Simulation summary

DFT (PBEsol) predicts that the La₂Mg(100) surface (Cmcm) (3.8 Å film) has a work function of 3.0 eV.
r²SCAN+SOC predicts that the Y₃Te₂Se(110) surface (I4/mmm) (8.9 Å film) has a work function of 2.6 eV.
DFT (PBEsol) predicts that the (11-20) surface of FePtPdNi (R3m) (6.7 Å film) has a work function of 4.7 eV.
vdW-DF-C09 gives the NiPt₂(001) surface (I4₁/amd) (17.1 Å film) a work function of 5.4 eV.
DFT (PBEsol) gives the Cu₄As(110) surface (I4/m) (12.3 Å film) a work function of 4.2 eV.
DFT (r2SCAN) gives the Pt₈Co(110) surface (I4/mmm) (17.5 Å film) (remark: doubtful: the cells may be in different spin or electronic states, so their differences needn't come from the stated change) a work function of 5.6 eV.
DFT (PBEsol) gives the CuNi₂W(110) surface (P4/mmm) (3.8 Å film) a work function of 4.8 eV.
DFT (PBEsol) predicts that a film, in (110) orientation, of RhFe₂Zr₃ (about 9 Å thick ({110} on the underlying cubic axes)) has a work function of 4.1 eV.
hybrid DFT (HSE06) gives the TcRb₂Br₂I₄(001) surface (C2/m) (18.9 Å film) (remark: doubtful: a label or description may not fit the structure that was computed) a work function of 5.7 eV.
DFT (r2SCAN) gives the Ir₂Ti₂Ca(100) surface (I4/mmm) (8.4 Å film) a work function of 3.5 eV.
hybrid DFT (HSE06) gives a film, in (001) orientation, of Cu₈AuNi₂ (about 11 Å thick (on the ordered crystal's own axes)) a work function of 4.3 eV.
MS0 predicts that the Ag₂AuSr(11-20) surface (R3m) (4.7 Å film) (remark: doubtful) has a work function of 3.9 eV.
DFT (PBEsol) predicts that the (100) surface of HfMoO4 (Cmmm) (10.0 Å film) has a work function of 4.8 eV.
optB88-vdW predicts that the SnSc₃O(100) surface (P4/mbm) (6.2 Å film) has a work function of 2.4 eV.
hybrid DFT (HSE06) predicts that the Ni₂PtMo(100) surface (I-4m2) (5.4 Å film) has a work function of 4.9 eV.
DFT (r2SCAN) predicts that the (010) surface of PtNi3Si4 (P21/m) (8.5 Å film) has a work function of 4.8 eV.